Calculated properties

In experiments on Na2W2O7 (Cmce), the static permittivity is 8.1 (ceramic, microwave frequency).
Task: estimate the r²SCAN result for Na2W2O7 (sodium ditungstate) [Cmce, no. 64].
Answer: static dielectric constant 8.6

Q: What does HSE06+D3 give for CuHS [P-3m1, no. 164]?
A: The cell volume per atom is 13.9 Å^3/atom.

Task: estimate the r²SCAN result for fergusonite lutetium niobate [C2/c, no. 15].
Answer: net magnetic moment μ 0.00 Bohr magnetons per atom

Q: What does DD-r²SCANH with spin-orbit coupling give for PbBiO2I (lead bismuth oxyiodide) [Cmcm, no. 63]?
A: The Eg^dir − Eg (DD-r2SCANH) is 0.27 eV.